First-principles data

| Compound | Symmetry | Case | Method | Remark | Result |
|---|---|---|---|---|---|
| InSe (indium monoselenide) | - | 2D form, two layers, parallel, Se over a hollow | PBE+D3(BJ) | - | ionisation energy 5.6 eV |
| BaSrO4 | C2/m | 2 + 2 superlattice | SevenNet-0 (machine-learned potential) | - | Voigt–Reuss–Hill shear modulus 11.23 GPa; Hill Young's modulus EH 31.30 GPa; Voigt-Reuss-Hill Poisson ratio ν_VRH 0.394; aggregate compressional wave velocity VP 4.000 km s⁻¹; vt (polycrystal) 1.676 km s⁻¹; θD from elastic constants 207.9 K |
| In2NAs | P-4m2, tetragonal | - | r²SCAN+D4 | - | DOS within ~0.4 eV of EF 0.175 states/eV per atom |
| CoTe2 (cobalt ditelluride) | - | 2D form | MS2 | - | work function Φ 5.4 eV |
| MoRu2Co intermetallic | P-6m2, hexagonal | - | MACE-MPA-0 (machine-learned potential) | - | elastic modulus C44 93.14 GPa |
| GaAlAsSb | Pm, monoclinic | 2 + 2 superlattice | DFT-PBE | - | mass density 4.530 g/cm^3; average nearest-neighbor distance ⟨dNN⟩ 2.542 Å; cell length a 8.487 Å; b 4.239 Å; unit-cell parameter c 11.96 Å; angle between the a and c axes of the conventional cell 90.09 ° |
| WSSe | - | 2D form, two layers, turned 180°, S over Se | vdW-DF-cx | doubtful | electron affinity χ 3.4 eV |
| Y2Ir2MgAl intermetallic | Pmma, orthorhombic | 2 + 2 superlattice | SevenNet-0 (machine-learned potential) | - | mean atomic volume 19 Å^3/atom |
| Sc2TaNbRu4 intermetallic | P4/nmm, tetragonal | 2 + 2 superlattice | DFT-PBEsol | - | mean atomic volume 16 Å^3/atom |
| SbNbC2 | - | 2D form, two layers, turned 180°, Sb over Sb | SCAN | doubtful | ionisation energy 5.8 eV |
| GeSe (germanium selenide) | - | 2D form, two layers, turned 180°, Ge over a hollow | DFT-PBE | - | calculated Eg 1.1 eV |
| BiSbSe3 | - | 2D form, two layers, turned 180°, Se over Bi | PBE+D3(BJ) | - | binding energy per unit area between the two layers 0.381 J/m² |
| GaAlAsP | Pmm2, orthorhombic | 4 + 4 superlattice | DFT-PBE | - | mean separation ⟨d⟩ between aluminum and its 4 closest neighbors 2.432 Å |
| Ti4P2IBr | P-6m2, hexagonal | 2 + 2 superlattice | revTPSS | - | enthalpy of formation -0.8 eV atom⁻¹ |
| aluminum gallium oxide AlGaO3 | Cm, monoclinic | 2 + 2 superlattice | DFT-PBEsol | doubtful | hole effective mass mh* harmonically averaged over directions 4.633 m₀ |
| HfFeNi intermetallic | P-4m2, tetragonal | 2 + 2 superlattice | DFT-PBE | - | mean atomic volume 14 Å^3/atom |